Crystal, Space group, Theory, Result
Cs2WBr2Cl4, I4/mmm, HSE, sizes of the largest moments within atomic spheres (W) 1.22 μB
PdAg, No. 227, r²SCAN, shear modulus 47.0 GPa; Young's modulus 127 GPa; Poisson ratio 0.35; density 11.2 g/cm³; hydrostatic bulk modulus 143 GPa; universal anisotropy index 1.1
SmNiB4, No. 139, r²SCAN, plasma frequency 2.79 eV; rms Fermi velocity 3.21 ×10⁵ m/s; resistivity times mean free path 22.6 ×10⁻¹⁶ Ω m²; lowest plasma frequency 2.79 eV; highest plasma frequency 2.80 eV; resistivity times mean free path along best axis 22.0 ×10⁻¹⁶ Ω m²
KLiCdO2, No. 12, r²SCAN, mean electron mass 0.43 electron masses
strontium hydride bromide, No. 129, r²SCAN, elastic constant (C11) 72.3 GPa; elastic constant (C12) 22.0 GPa; elastic constant (C13) 27.0 GPa; elastic constant (C33) 40.0 GPa; elastic constant (C44) 26.8 GPa; elastic constant (C66) 29.3 GPa
K6H2I3Cl, No. 12, r²SCAN+rVV10, "electrons per atom (filled shells, Cl 3p) 5.8; band centre from the valence band top (filled shells, Cl 3p) -2.55 eV"
Rb6AuBr3Cl2, C2/m, r²SCAN+rVV10, electron mass (along b) 0.42 m_e; electron mass (along c) 1.5 m_e; electron mass (normal to the bc plane) 5.5 m_e
NiMn2Fe3(PO4)6, P1, r²SCAN+U, electron mass (at 21° from [011]) 1.9 m_e; electron mass (at 6° from [01−1]) 2.8 m_e; electron mass (at 22° from a) 4.3 m_e